compound & system & functional & spin population summed over all C atoms [electrons] & spin population summed over all Mg atoms [electrons] & spin population summed over all Si atoms [electrons] \\
\hline
4H-silicon carbide & Si-Mg pair ($\mathrm{Si_{C}}$–$\mathrm{Mg_{Si}}$), 4H polytype, charge -1, spin 1/2, on the quasi-cubic site of C and the quasi-cubic site of Si, about C3v symmetry & r²SCAN on HSE06 geometries & 0.34 & 0.08 & 0.58 \\